Simulation summary

Formula & System & Theory & Remark & Total spin moment m$_s$ of the cell [μ_B] \\
\hline
ZrTiSnS$_6$ & Br incorporated on the S sublattice (site 1 of 2) in a sheet, 1/24 substitution & TM & doubtful & 1 \\